DFT results

[DFT (LDA)] NbTiN2 in P4/mmm: density of states within about 0.2 eV of the Fermi level = 0.457 states/eV per atom
[DFT-PBE] FeCo2CSn in P4/mmm, +1.5% biaxial strain in the (001) plane, other dimensions held: density of states within about 0.2 eV of the Fermi level = 0.665 states/eV per atom, largest spin moment on one atom = 1.472 μB, energy relative to the unstrained cell = 7.805 meV/atom, mean in-plane stress, positive in tension = 6.729 GPa